[B3LYP-D4/C-PCM] second intermediate in the aqueous cleavage of the Sn-O bond of Sn(OH)3-OIn(OH)2(H2O) (a cluster model of an oxide of In, Ga, Zn or Sn, such as IGZO or ITO) by HF2⁻, 3 further explicit waters, etchant at 1 mol/L, a path on which the metal first binds the new group; at this point: with the bond whole and a new group other than water on the metal: Sn-O distance (bond to the leaving group) = 2.131 Å
[r²SCAN] a-InGaZnO₄ obtained at a quenching rate of 3 K ps⁻¹, O atom (bonded to 1 In, 1 Ga and 1 Zn; 2.83 Å from the defect) at an O vacancy (charge +2; the missing O was bonded to 3 In; nearest metals In at 2.2 Å, In at 2.3 Å, In at 2.4 Å, Zn at 2.8 Å and Ga at 3.4 Å) (remark: such values missed their lab check; a learned potential made the glass; includes a lasting rearrangement of the glass): quadrupole coupling C_Q of ¹⁷O = 6.04 MHz, field-gradient asymmetry η = 0.87
[rev-vdW-DF2] Rh(cyclo[C(CH2)CHCHCHCH])(chd) adsorbed on Rh(211), chd: 1,3-cyclohexadiene (remark: this method missed its lab check; a bond is so stretched that an adsorbate may be little more than its pieces): formation energy (against Rh(s), CH4(g) and H2(g)) = 8.88 eV
[LAK] Mo₂OsB₂ (space group Pnnm, no. 58), r2SCAN-optimized geometry with lattice parameters c < a < b: product ρλ of resistivity and mean free path (constant mean free path, along a) = 16.7 ×10⁻¹⁶ Ω m², product ρλ of resistivity and mean free path (constant mean free path, along b) = 12.2 ×10⁻¹⁶ Ω m², product ρλ of resistivity and mean free path (constant mean free path, along c) = 9.46 ×10⁻¹⁶ Ω m², product ρλ of resistivity and mean free path (constant mean free path, from the conductivity's mean over directions) = 12.1 ×10⁻¹⁶ Ω m²